Relaxed structures from a DFT study of Ru substituting for Sc at the coincidence interface of Al3Sc(111) with O-terminated α-quartz SiO2(0001)

They can include metastable forms and reference structures, such as a clean host or a free molecule. Learned potentials proposed many of the starting structures, and made any amorphous part.

A periodic cell (Al60O48RuSc19Si20), relaxed in r2SCAN with the first 24 atoms held:
148
Lattice="8.6688 5.0049 0 -8.6688 5.0049 0 -0.9895 0.6145 26.0755" pbc="T T T"
Si -1.861 3.516 21.544
Si -6.321 6.066 21.567
Si 2.376 6.011 21.687
Si -1.43 8.113 21.749
O 2.099 2.583 21.96
O -2.145 4.993 22.058
O 1.904 7.372 22.425
O -1.345 9.436 22.685
O -1.459 2.54 22.798
O 2.559 5.065 23.048
O -6.461 5.19 22.994
O -0.917 7.055 22.97
Al 2.22 3.282 23.623
Al -2.137 5.674 23.707
Al 2.312 8.431 23.849
Sc 6.624 5.895 24.072
Al -0.446 3.307 24.202
Sc 0.767 5.935 24.161
Al -0.732 8.459 24.285
Al -3.807 3.241 24.42
Al 3.835 5.717 24.376
Sc -4.898 5.806 24.434
Al -7.719 5.936 24.428
Al -3.647 8.241 24.405
Sc -1.049 3.623 0.382
Al 3.348 6.055 0.415
Sc 1.844 8.513 0.431
Al 0.368 1.091 0.501
Al 1.872 3.613 0.478
Al 0.393 6.068 0.487
Al -1.084 8.599 0.469
Sc 4.71 3.529 0.64
Al -3.932 3.58 0.637
Al -5.391 6.047 0.567
Al 6.213 6.049 0.563
Al -2.506 6.096 0.607
Al 0.406 4.417 2.833
Al 1.859 6.918 2.838
Al 0.417 9.435 2.849
Al -1.02 1.925 2.852
Sc 1.864 1.928 2.867
Al -5.374 4.412 2.876
Al -2.456 4.394 2.89
Al 3.293 4.425 2.87
Al 6.208 4.423 2.91
Al -3.91 6.9 2.916
Sc -1.021 6.933 2.861
Sc 4.749 6.904 2.9
Al 0.421 2.769 5.229
Al 3.322 2.762 5.227
Al -6.79 5.283 5.212
Sc -3.891 5.257 5.239
Al -1.008 5.263 5.238
Sc 1.876 5.267 5.171
Al 4.776 5.269 5.236
Sc 7.657 5.273 5.237
Al -2.436 7.756 5.232
Al 0.434 7.769 5.202
Al 3.331 7.769 5.221
Al -2.451 2.765 5.277
Al 1.911 3.618 7.547
Al 0.478 6.118 7.549
Al 3.401 6.144 7.508
Sc 1.887 8.65 7.513
Al 0.421 1.12 7.612
Sc -0.969 3.634 7.633
Sc 4.822 3.573 7.558
Al -5.303 6.098 7.582
Al -2.442 6.075 7.628
Al -0.988 8.608 7.577
Al -3.872 3.585 7.696
Al 6.195 6.124 7.733
Al 3.494 4.538 9.737
Al 2.098 7.098 9.762
Sc 1.932 2.029 9.913
Al -5.312 4.468 9.906
Al -3.85 6.875 9.907
Sc -0.879 6.912 9.941
Al 0.419 9.493 9.875
Al -1.047 1.933 10.026
Al 0.439 4.432 10.043
Al 6.268 4.455 10.144
Al -2.499 4.342 10.183
Ru 2.138 5.49 11.489
Al -7.092 5.346 12.056
Al 4.53 5.38 12.07
Al -2.376 7.424 12.091
Sc -4.343 4.924 12.561
Al 2.41 7.696 12.569
Al 2.091 3.362 12.686
Al 0.114 6.334 12.748
Sc -1.063 1.805 12.911
O -8.559 5.216 13.325
O -3.456 6.69 13.333
O 0.463 3.111 13.484
O 5.585 6.222 13.462
O -4.807 3.13 13.651
O 0.99 7.785 13.819
O -0.74 5.449 14.028
O 3.111 3.118 14.117
Si 4.535 6.93 14.527
Si 0.334 9.105 14.509
Si 0 4.183 14.638
Si -4.399 7.166 14.582
O -5 5.716 15.08
O 3.495 5.822 15.058
O -1.082 8.663 15.136
O -1.061 3.125 15.307
O -7.445 4.841 15.648
O 1.135 4.651 15.684
O -3.483 7.775 15.746
O -3.454 2.544 15.848
Si 2.479 5.359 16.227
Si -6.056 5.383 16.28
Si -2.088 8.282 16.343
Si -2.113 3.101 16.534
O 2.118 6.719 17.048
O -2.279 4.593 17.101
O -5.462 4.18 17.164
O 3.179 4.291 17.219
O 6.271 4.632 17.158
O -6.23 6.713 17.192
O -1.478 7.132 17.299
O -1.566 2.089 17.661
Si 2.792 7.855 17.975
Si 2.804 3.002 18.12
Si -1.683 5.734 18.088
Si 6.959 5.593 18.25
O -0.242 5.279 18.638
O 4.143 7.283 18.645
O -0.261 9.979 18.583
O 1.519 3.364 19.023
O -4.596 7.707 19.08
O 1.734 8.269 19.117
O -2.745 5.885 19.29
O 6.017 5.665 19.567
Si 0.596 9.225 19.726
Si 0.481 4.353 19.756
Si 4.862 6.728 19.977
Si -3.76 6.803 20.14
O -0.627 3.458 20.491
O -0.377 8.232 20.547
O -7.407 5.397 20.592
O -3.178 2.932 20.808
O 1.206 5.371 20.795
O 3.76 5.988 20.891
O -4.819 5.883 20.959
O -2.881 7.748 21.138

A periodic cell (Al60O48RuSc19Si20), relaxed in r2SCAN with the first 24 atoms held:
148
Lattice="8.6688 5.0049 0 -8.6688 5.0049 0 -0.9895 0.6145 26.0755" pbc="T T T"
Si -1.861 3.516 21.544
Si -6.321 6.066 21.567
Si 2.376 6.011 21.687
Si -1.43 8.113 21.749
O 2.099 2.583 21.96
O -2.145 4.993 22.058
O 1.904 7.372 22.425
O -1.345 9.436 22.685
O -1.459 2.54 22.798
O 2.559 5.065 23.048
O -6.461 5.19 22.994
O -0.917 7.055 22.97
Al 2.22 3.282 23.623
Al -2.137 5.674 23.707
Al 2.312 8.431 23.849
Sc 6.624 5.895 24.072
Al -0.446 3.307 24.202
Sc 0.767 5.935 24.161
Al -0.732 8.459 24.285
Al -3.807 3.241 24.42
Al 3.835 5.717 24.376
Sc -4.898 5.806 24.434
Al -7.719 5.936 24.428
Al -3.647 8.241 24.405
Sc -1.068 3.581 0.41
Al 3.328 6.01 0.443
Sc 1.828 8.471 0.446
Al 0.358 1.053 0.53
Al 1.848 3.573 0.518
Al 0.379 6.024 0.515
Al -1.1 8.558 0.495
Al -5.408 5.998 0.605
Al 6.19 6.011 0.588
Al -2.524 6.059 0.629
Al -3.951 3.534 0.654
Sc 4.688 3.489 0.669
Sc 1.834 1.848 2.939
Al -1.046 1.856 2.889
Al -5.409 4.331 2.927
Al -2.489 4.325 2.925
Al 0.376 4.343 2.894
Al 3.251 4.355 2.931
Al 1.83 6.834 2.886
Sc 4.716 6.824 2.94
Sc -1.054 6.862 2.907
Al 0.389 9.359 2.884
Al 6.167 4.349 2.954
Al -3.947 6.828 2.97
Al 0.402 7.672 5.248
Al -2.474 2.671 5.291
Al 0.403 2.662 5.322
Al 3.273 2.666 5.33
Al -6.836 5.174 5.295
Sc -3.949 5.151 5.309
Al -1.05 5.162 5.282
Sc 1.845 5.17 5.311
Al 4.74 5.172 5.325
Sc 7.626 5.174 5.265
Al -2.501 7.665 5.305
Al 3.299 7.656 5.294
Sc 1.845 8.422 7.59
Al -1.036 8.485 7.598
Al 0.427 0.954 7.723
Al -3.946 3.503 7.709
Sc -1.075 3.513 7.665
Al 1.835 3.474 7.737
Sc 4.748 3.525 7.695
Al -5.459 6.025 7.707
Al -2.553 5.977 7.662
Al 0.395 5.954 7.656
Al 3.295 5.991 7.728
Al 6.219 6.006 7.673
Al -5.549 4.446 9.926
Sc -1.094 6.734 9.932
Al 0.375 9.171 9.908
Al -0.74 1.753 10.043
Ru 2.242 2.277 10.022
Al 6.371 4.425 9.962
Al -3.949 6.788 9.998
Al 0.512 4.291 10.051
Sc 4.757 6.903 10.067
Al 3.386 4.448 10.21
Al 1.792 6.724 10.194
Al -2.255 4.158 10.352
Al -7.248 5.592 11.79
Al -2.501 7.61 12.144
Al 5.159 4.944 12.246
Al 2.36 8.172 12.304
Al 2.275 3.062 12.389
Sc -4.177 4.929 12.391
Al -0.025 6.826 12.544
Sc -1.132 2.133 12.844
O 0.662 3.389 13.202
O -8.599 5.519 13.253
O -4.848 3.13 13.447
O -3.356 6.537 13.371
O 5.67 6.262 13.489
O 1.003 8.088 13.59
O 3.199 3.096 13.892
O -0.329 5.729 13.864
Si 0.192 4.356 14.432
Si 4.526 7.014 14.4
Si 0.327 9.363 14.385
Si -4.339 7.171 14.509
O 3.484 5.901 14.94
O -1.036 3.358 14.977
O -1.018 8.769 15.048
O -4.98 5.812 15.142
O 1.234 4.629 15.629
O -7.461 5.035 15.562
O -3.452 7.912 15.62
O -3.431 2.731 15.661
Si 2.536 5.42 16.176
Si -2.052 8.385 16.235
Si -2.032 3.233 16.292
Si -6.086 5.51 16.278
O -2.166 4.687 16.952
O 2.142 6.779 16.97
O -5.549 4.27 17.142
O 6.302 4.729 17.052
O 3.243 4.379 17.19
O -6.256 6.825 17.204
O -1.473 7.226 17.207
O -1.473 2.161 17.367
Si 2.735 7.933 17.938
Si -1.689 5.83 18.006
Si 2.804 3.115 18.114
Si 6.984 5.729 18.11
O 4.089 7.415 18.636
O -0.27 10.101 18.554
O -0.284 5.402 18.662
O 1.498 3.509 18.967
O 1.632 8.294 19.045
O -2.823 5.948 19.149
O -4.632 7.808 19.111
O 6.013 5.842 19.4
Si 0.437 4.433 19.745
Si 0.546 9.288 19.692
Si 4.825 6.804 19.933
Si -3.783 6.837 20.103
O -0.658 3.486 20.445
O -0.422 8.291 20.513
O -7.411 5.409 20.584
O -3.204 2.947 20.836
O 1.166 5.395 20.829
O 3.733 6.003 20.825
O -4.83 5.895 20.917
O -2.872 7.725 21.122

A periodic cell (Al60O48RuSc19Si20), relaxed in r2SCAN with the first 24 atoms held:
148
Lattice="8.6688 5.0049 0 -8.6688 5.0049 0 -0.9895 0.6145 26.0755" pbc="T T T"
Si -1.861 3.516 21.544
Si -6.321 6.066 21.567
Si 2.376 6.011 21.687
Si -1.43 8.113 21.749
O 2.099 2.583 21.96
O -2.145 4.993 22.058
O 1.904 7.372 22.425
O -1.345 9.436 22.685
O -1.459 2.54 22.798
O 2.559 5.065 23.048
O -6.461 5.19 22.994
O -0.917 7.055 22.97
Al 2.22 3.282 23.623
Al -2.137 5.674 23.707
Al 2.312 8.431 23.849
Sc 6.624 5.895 24.072
Al -0.446 3.307 24.202
Sc 0.767 5.935 24.161
Al -0.732 8.459 24.285
Al -3.807 3.241 24.42
Al 3.835 5.717 24.376
Sc -4.898 5.806 24.434
Al -7.719 5.936 24.428
Al -3.647 8.241 24.405
Sc -1.086 3.599 0.405
Al 3.312 6.032 0.434
Al 0.336 1.069 0.518
Al 1.828 3.596 0.508
Al 0.356 6.044 0.507
Sc 1.807 8.489 0.45
Al -1.12 8.576 0.485
Al -3.974 3.545 0.643
Al -5.424 6.015 0.591
Al 6.171 6.028 0.581
Al -2.548 6.072 0.632
Sc 4.666 3.507 0.662
Al -1.086 1.883 2.879
Sc 1.795 1.881 2.9
Al -5.445 4.362 2.914
Al -2.528 4.355 2.919
Al 0.341 4.376 2.879
Al 3.213 4.386 2.911
Al 6.135 4.381 2.946
Sc -1.087 6.894 2.905
Al 1.793 6.871 2.882
Sc 4.675 6.855 2.925
Al 0.349 9.392 2.883
Al -3.984 6.857 2.953
Al -2.539 2.704 5.28
Al 0.333 2.71 5.274
Al 3.215 2.71 5.274
Al -6.889 5.206 5.26
Sc -3.989 5.202 5.288
Al -1.103 5.206 5.286
Sc 1.785 5.224 5.277
Al 4.674 5.213 5.295
Sc 7.566 5.205 5.273
Al -2.546 7.697 5.291
Al 0.347 7.708 5.26
Al 3.244 7.708 5.288
Sc 4.602 3.547 7.639
Al 1.752 3.585 7.646
Al -5.438 6.025 7.623
Al 0.314 6.033 7.644
Al -1.114 8.485 7.619
Sc 1.795 8.532 7.613
Al 0.281 0.985 7.668
Sc -1.124 3.502 7.666
Al -3.999 3.558 7.682
Al -2.573 6.018 7.664
Al 3.203 6.036 7.717
Al 6.101 6.015 7.665
Ru -1.153 6.777 9.637
Al 6.228 4.245 9.846
Sc 1.783 1.935 9.896
Al -5.492 4.364 9.97
Al 0.308 4.474 10.012
Al -3.944 6.85 9.97
Sc 4.679 6.938 10.045
Al 0.283 9.255 9.979
Al -1.111 1.816 10.096
Al 1.621 6.841 10.147
Al -2.468 4.445 10.164
Al 3.2 4.446 10.248
Al 5.28 5.018 12.144
Al -7.111 5.363 12.067
Al -2.381 7.597 12.051
Al -0.009 6.857 12.426
Al 2.435 7.968 12.398
Al 2.304 2.946 12.456
Sc -4.252 4.884 12.462
Sc -0.907 1.958 12.945
O -3.288 6.519 13.293
O -4.721 2.995 13.444
O 0.759 3.23 13.37
O -8.501 5.309 13.401
O -0.347 5.562 13.564
O 5.833 6.155 13.559
O 1.104 7.864 13.739
O 3.354 3.132 13.863
Si 0.201 4.352 14.407
Si 4.653 6.907 14.425
Si -4.233 7.146 14.471
Si 0.445 9.148 14.521
O -1.017 3.379 15.015
O 3.581 5.822 14.953
O -4.917 5.784 15.084
O -0.907 8.638 15.208
O 1.197 4.801 15.589
O -3.377 7.84 15.631
O -3.381 2.671 15.697
O -7.321 4.864 15.653
Si 2.557 5.464 16.162
Si -2 3.214 16.327
Si -5.968 5.48 16.284
Si -2.022 8.336 16.323
O 2.225 6.867 16.909
O -2.171 4.661 16.993
O 6.294 4.709 17.08
O -6.207 6.835 17.137
O -5.374 4.327 17.235
O 3.189 4.398 17.202
O -1.492 7.203 17.344
O -1.433 2.138 17.397
Si 2.814 7.965 17.943
Si 2.824 3.095 18.1
Si 7 5.705 18.131
Si -1.678 5.773 18.07
O 4.127 7.363 18.644
O -0.256 10.061 18.552
O -0.247 5.334 18.657
O 1.53 3.432 19.001
O 1.678 8.301 19.032
O -4.585 7.766 19.061
O -2.794 5.867 19.23
O 6.049 5.82 19.439
Si 0.57 9.264 19.693
Si 0.469 4.381 19.756
Si 4.848 6.778 19.955
Si -3.768 6.816 20.106
O -0.646 3.462 20.46
O -0.395 8.271 20.526
O -7.404 5.4 20.584
O -3.202 2.944 20.842
O 1.184 5.375 20.821
O 3.747 5.991 20.845
O -4.83 5.901 20.926
O -2.868 7.734 21.111

A periodic cell (Al60O48RuSc19Si20), relaxed in r2SCAN with the first 24 atoms held:
148
Lattice="8.6688 5.0049 0 -8.6688 5.0049 0 -0.9895 0.6145 26.0755" pbc="T T T"
Si -1.861 3.516 21.544
Si -6.321 6.066 21.567
Si 2.376 6.011 21.687
Si -1.43 8.113 21.749
O 2.099 2.583 21.96
O -2.145 4.993 22.058
O 1.904 7.372 22.425
O -1.345 9.436 22.685
O -1.459 2.54 22.798
O 2.559 5.065 23.048
O -6.461 5.19 22.994
O -0.917 7.055 22.97
Al 2.22 3.282 23.623
Al -2.137 5.674 23.707
Al 2.312 8.431 23.849
Sc 6.624 5.895 24.072
Al -0.446 3.307 24.202
Sc 0.767 5.935 24.161
Al -0.732 8.459 24.285
Al -3.807 3.241 24.42
Al 3.835 5.717 24.376
Sc -4.898 5.806 24.434
Al -7.719 5.936 24.428
Al -3.647 8.241 24.405
Sc -1.069 3.567 0.404
Al 3.33 5.997 0.428
Sc 1.825 8.455 0.436
Al 0.351 1.036 0.51
Al 1.847 3.557 0.494
Al 0.372 6.012 0.497
Al -1.105 8.544 0.477
Al -3.956 3.518 0.635
Sc 4.683 3.47 0.642
Al -5.406 5.98 0.587
Al -2.52 6.042 0.611
Al 6.188 5.996 0.569
Al -1.052 1.828 2.866
Sc 1.828 1.821 2.884
Al -5.413 4.301 2.892
Al -2.49 4.295 2.896
Al 0.375 4.316 2.859
Al 3.256 4.326 2.893
Al 6.165 4.322 2.919
Al -3.95 6.802 2.925
Sc -1.056 6.833 2.87
Al 1.827 6.812 2.86
Sc 4.713 6.801 2.905
Al 0.385 9.331 2.857
Al 3.277 2.624 5.248
Al -6.839 5.12 5.234
Sc -3.946 5.105 5.244
Al -1.048 5.11 5.241
Sc 1.849 5.133 5.24
Sc 7.615 5.138 5.227
Al -2.499 7.618 5.24
Al 0.399 7.627 5.213
Al -2.483 2.628 5.265
Al 0.384 2.635 5.253
Al 4.732 5.133 5.271
Al 3.297 7.614 5.268
Al -1.054 8.43 7.517
Al 0.364 0.919 7.612
Sc 4.72 3.41 7.612
Al 1.84 3.473 7.605
Al -5.385 5.912 7.556
Al -2.521 5.888 7.576
Al 0.402 5.909 7.551
Sc 1.834 8.401 7.595
Al -3.934 3.412 7.656
Sc -1.038 3.421 7.682
Al 3.303 5.932 7.667
Al 6.169 5.937 7.651
Sc 1.895 1.818 9.842
Sc -1.014 6.763 9.784
Al -5.426 4.239 9.905
Al 6.14 4.215 9.895
Al -3.976 6.642 9.894
Al 0.449 9.241 9.859
Al 0.437 4.292 10.083
Al 3.324 4.291 10.111
Sc 4.752 6.781 10.078
Al -0.98 1.645 10.225
Al -2.398 4.223 10.187
Al 1.841 6.665 10.213
Ru -1.078 8.917 11.787
Al -7.349 5.424 12.119
Al -2.441 7.012 12.061
Al 2.377 2.989 12.379
Sc -4.261 4.776 12.39
Al 5.219 4.545 12.482
Al 2.414 7.998 12.495
Al 0.126 6.806 12.621
O -4.698 3.003 13.438
O 3.983 3.312 13.384
O -8.589 5.153 13.401
O -3.233 6.214 13.481
O -0.325 5.453 13.587
O 5.476 5.866 13.559
O 1.34 3.413 13.677
O 1.19 7.813 13.893
Si 4.594 6.847 14.442
Si -4.171 7.154 14.435
Si 0.307 4.3 14.503
Si 0.393 9.11 14.582
O -5.291 6.11 14.959
O -0.845 3.334 15.128
O 3.394 5.952 15.056
O -0.925 8.483 15.245
O -3.304 2.625 15.624
O -7.468 4.907 15.736
O -3.417 7.796 15.676
O 1.039 4.985 15.796
Si -1.937 3.18 16.291
Si -6.121 5.605 16.276
Si 2.436 5.579 16.298
Si -2.046 8.293 16.37
O -2.2 4.621 16.987
O -5.374 4.434 17.108
O 6.285 4.694 17.068
O 2.17 6.968 17.082
O -6.311 6.897 17.218
O 3.146 4.467 17.26
O -1.457 2.132 17.438
O -1.565 7.18 17.421
Si 2.855 8.127 17.96
Si 2.808 3.151 18.146
Si -1.715 5.712 18.076
Si 6.964 5.702 18.13
O 4.189 7.544 18.643
O -0.303 10.055 18.583
O -0.276 5.323 18.686
O 1.561 3.475 19.104
O -4.569 7.766 19.051
O 1.783 8.503 19.098
O -2.828 5.798 19.248
O 5.981 5.812 19.419
Si 0.557 9.321 19.729
Si 0.45 4.4 19.794
Si 4.829 6.823 19.929
Si -3.769 6.799 20.093
O -0.655 3.447 20.468
O -0.367 8.272 20.547
O -7.492 5.479 20.645
O 3.691 6.021 20.771
O -3.214 2.919 20.898
O 1.128 5.391 20.887
O -4.845 5.892 20.914
O -2.859 7.712 21.103

A periodic cell (Al60O48RuSc19Si20), relaxed in r2SCAN with the first 24 atoms held:
148
Lattice="8.6688 5.0049 0 -8.6688 5.0049 0 -0.9895 0.6145 26.0755" pbc="T T T"
Si -1.861 3.516 21.544
Si -6.321 6.066 21.567
Si 2.376 6.011 21.687
Si -1.43 8.113 21.749
O 2.099 2.583 21.96
O -2.145 4.993 22.058
O 1.904 7.372 22.425
O -1.345 9.436 22.685
O -1.459 2.54 22.798
O 2.559 5.065 23.048
O -6.461 5.19 22.994
O -0.917 7.055 22.97
Al 2.22 3.282 23.623
Al -2.137 5.674 23.707
Al 2.312 8.431 23.849
Sc 6.624 5.895 24.072
Al -0.446 3.307 24.202
Sc 0.767 5.935 24.161
Al -0.732 8.459 24.285
Al -3.807 3.241 24.42
Al 3.835 5.717 24.376
Sc -4.898 5.806 24.434
Al -7.719 5.936 24.428
Al -3.647 8.241 24.405
Sc -1.08 3.623 0.39
Al 3.318 6.057 0.418
Sc 1.812 8.511 0.438
Al 0.34 1.091 0.5
Al 1.833 3.62 0.491
Al 0.357 6.068 0.493
Al -1.117 8.596 0.472
Sc 4.67 3.53 0.644
Al -3.966 3.57 0.633
Al -5.417 6.042 0.571
Al 6.176 6.047 0.567
Al -2.541 6.095 0.616
Al -1.077 1.928 2.85
Sc 1.805 1.921 2.863
Al -5.434 4.401 2.887
Al -2.513 4.393 2.896
Al 0.347 4.417 2.852
Al 3.224 4.427 2.881
Al 6.138 4.422 2.916
Al -3.974 6.896 2.923
Sc -1.082 6.935 2.871
Al 1.803 6.913 2.856
Sc 4.686 6.897 2.898
Al 0.36 9.431 2.851
Al 0.343 2.781 5.224
Al 3.237 2.769 5.231
Sc -3.971 5.243 5.247
Al -6.875 5.269 5.21
Al -1.082 5.262 5.244
Sc 1.803 5.285 5.237
Sc 7.574 5.276 5.218
Al -2.541 7.761 5.244
Al 0.358 7.771 5.208
Al 3.256 7.758 5.244
Al -2.516 2.768 5.251
Al 4.69 5.278 5.271
Al 0.321 1.096 7.544
Al -5.438 6.102 7.516
Al -1.104 8.599 7.528
Sc 1.802 8.597 7.549
Al 1.775 3.646 7.554
Sc 4.646 3.618 7.616
Al -2.564 6.088 7.614
Al 0.363 6.101 7.604
Al 6.12 6.111 7.633
Al -3.971 3.587 7.654
Sc -1.093 3.614 7.658
Al 3.237 6.114 7.67
Sc 1.823 1.995 9.784
Al 0.275 9.405 9.767
Al -5.496 4.417 9.877
Al 6.224 4.457 9.893
Sc -1.071 6.935 9.88
Al -3.985 6.967 9.875
Sc 4.71 6.95 10.042
Al -1.048 1.947 10.102
Al 0.376 4.48 10.074
Al 3.203 4.511 10.202
Al 1.796 6.966 10.179
Al -2.563 4.479 10.295
Ru -5.154 5.807 11.781
Al -7.565 5.571 11.923
Al -2.653 7.411 12.144
Al 5.163 4.895 12.286
Al 2.364 2.959 12.533
Al -5.919 3.489 12.485
Al 0.027 6.92 12.483
Sc -1.157 2.205 12.985
O 0.713 3.325 13.285
O -8.765 5.499 13.347
O -3.424 6.402 13.382
O 1.056 8.223 13.443
O 5.698 6.196 13.53
O -4.928 2.927 13.758
O -0.119 5.762 13.784
O 3.255 3.107 14.042
Si 0.258 4.381 14.445
Si 0.315 9.32 14.426
Si 4.572 6.865 14.555
Si -4.315 7.06 14.555
O -1.051 3.443 14.964
O 3.642 5.672 15.113
O -0.944 8.579 15.083
O -4.988 5.793 15.294
O -7.489 5.026 15.579
O 1.235 4.594 15.699
O -3.383 7.802 15.65
O -3.326 2.566 15.79
Si -1.968 3.21 16.338
Si 2.578 5.302 16.265
Si -2.018 8.313 16.274
Si -6.124 5.459 16.351
O -2.151 4.651 17.012
O 6.381 4.723 17.004
O 2.169 6.679 17.025
O -5.608 4.188 17.176
O 3.237 4.253 17.29
O -6.355 6.721 17.337
O -1.46 7.207 17.32
O -1.323 2.147 17.385
Si 2.739 7.851 17.977
Si 7.051 5.707 18.092
Si -1.657 5.784 18.066
Si 2.791 3.001 18.203
O -0.225 10.034 18.545
O 4.121 7.376 18.645
O -0.229 5.348 18.664
O 1.534 3.438 19.097
O -4.606 7.688 19.14
O 1.657 8.204 19.114
O -2.76 5.864 19.245
O 6.058 5.826 19.377
Si 0.578 9.243 19.701
Si 0.458 4.402 19.783
Si 4.855 6.764 19.935
Si -3.749 6.764 20.154
O -0.659 3.47 20.46
O -0.419 8.278 20.523
O -7.388 5.389 20.576
O -3.195 2.913 20.85
O 3.741 5.979 20.828
O 1.149 5.393 20.863
O -4.809 5.854 20.987
O -2.873 7.711 21.15

A slab (Al60O48RuSc19Si20, net moment 1.6 μB), relaxed in r2SCAN with the first 24 atoms held:
148
Lattice="8.6688 5.0049 0 -8.6688 5.0049 0 0 0 38.53" pbc="T T F"
Si -1.861 3.516 15.063
Si -6.321 6.066 15.087
Si 2.376 6.011 15.206
Si -1.43 8.113 15.268
O 2.099 2.583 15.479
O -2.145 4.993 15.578
O 1.904 7.372 15.944
O 7.324 4.431 16.205
O -1.459 2.54 16.318
O -6.461 5.19 16.513
O -0.917 7.055 16.489
O 2.559 5.065 16.567
Al 2.22 3.282 17.142
Al -2.137 5.674 17.226
Al 2.312 8.431 17.369
Sc 6.624 5.895 17.591
Al -0.446 3.307 17.721
Sc 0.767 5.935 17.681
Al -0.732 8.459 17.805
Al 0.95 0.931 17.948
Al -3.807 3.241 17.94
Al 5.022 3.236 17.925
Al 3.835 5.717 17.895
Sc -4.898 5.806 17.953
O -3.622 6.888 6.499
O 5.616 6.519 6.592
O 0.318 4.586 6.686
O 1.13 9.074 6.747
O 3.017 3.185 7.556
O 6.413 5.555 7.611
O 1.835 8.017 7.743
Si -4.369 7.158 7.884
O 1.75 2.621 8.004
Si 0.68 3.916 8.087
Si 5.18 6.472 8.149
Si 0.675 9.011 8.296
O 3.819 5.803 8.624
O -4.994 5.879 8.666
O -0.739 8.431 8.75
O -0.549 3.215 8.884
O -3.35 7.869 8.942
O 1.306 5.029 9.094
O -3.137 2.673 9.156
O -7.522 5.138 9.35
Si 2.668 5.578 9.721
Si -2.022 8.302 9.71
Si -6.056 5.65 9.84
Si -1.785 3.175 9.891
O 2.304 6.989 10.437
O -2.106 4.62 10.539
O 6.356 4.72 10.455
O 2.458 1.958 10.777
O -5.456 4.48 10.8
O 3.226 4.531 10.846
O -1.649 7.22 10.864
O -1.45 2.136 11.103
Si 2.853 8.083 11.473
Si 6.971 5.641 11.628
Si -1.724 5.785 11.573
Si 2.835 3.216 11.694
O 8.357 4.976 12.121
O 4.175 7.496 12.188
O -0.291 5.449 12.254
O 1.541 3.553 12.599
O 1.724 8.306 12.618
O 4.067 2.843 12.694
O -2.842 5.86 12.759
O 5.951 5.702 12.912
Si 0.579 9.247 13.227
Si 0.431 4.46 13.298
Si 4.848 6.76 13.435
Si -3.779 6.828 13.635
O -0.648 3.489 14
O -7.425 5.407 14.133
O -0.358 8.246 14.097
O 3.714 5.997 14.337
O -3.177 2.853 14.414
O 1.112 5.4 14.446
O -4.818 5.903 14.5
O -2.872 7.712 14.687
Sc -2.069 4.224 19.998
Al 2.332 6.655 20.02
Sc 0.825 9.113 20.046
Al -0.651 1.693 20.103
Al 0.845 4.217 20.1
Al 6.563 4.191 20.077
Al -0.624 6.666 20.102
Al 2.267 1.636 20.179
Al -4.954 4.17 20.238
Al -3.531 6.697 20.223
Al 5.189 6.651 20.172
Sc 3.683 4.127 20.251
Al -2.067 2.508 22.467
Sc 0.82 2.509 22.481
Al 3.713 2.482 22.537
Al -6.418 4.99 22.501
Al -3.504 4.982 22.508
Al -0.634 5.006 22.463
Al 2.241 5.012 22.496
Al 5.157 5.01 22.527
Al 8.043 5.013 22.469
Sc -2.062 7.521 22.489
Al 0.815 7.502 22.471
Sc 3.699 7.485 22.512
Al 0.812 0.839 24.837
Sc 6.597 5.839 24.848
Sc 0.817 5.851 24.846
Al -0.621 8.345 24.847
Al -3.509 3.339 24.868
Al -0.635 3.346 24.861
Al 2.251 3.341 24.854
Al 5.162 3.329 24.865
Sc -4.961 5.831 24.862
Al -2.067 5.84 24.872
Al 3.706 5.845 24.868
Al 2.265 8.339 24.866
Al -0.658 1.679 27.205
Al 2.246 1.68 27.177
Al -4.96 4.172 27.236
Al 0.795 4.195 27.221
Sc 3.696 4.172 27.197
Al 6.601 4.166 27.212
Al -3.508 6.67 27.231
Al 2.258 6.67 27.243
Al 5.154 6.666 27.232
Sc 0.817 9.179 27.203
Sc -2.092 4.184 27.255
Al -0.617 6.67 27.255
Sc 0.796 2.479 29.528
Al 3.688 2.538 29.47
Al -6.439 4.98 29.507
Al -2.052 2.518 29.616
Al 5.096 4.975 29.604
Al 8.05 5.017 29.567
Sc -2.057 7.533 29.619
Sc 3.759 7.497 29.607
Al -0.587 5.025 29.682
Al 2.201 4.998 29.679
Al 0.858 7.47 29.754
Al -3.468 5.006 29.856
Ru -5.227 6.033 31.339
Al 2.323 3.25 31.873
Al 4.995 3.187 31.943
Al -6.199 3.609 31.9
Al 3.621 5.68 31.914
Sc 6.57 5.784 31.888
Al -0.406 8.539 31.89
Al 0.945 0.847 31.986
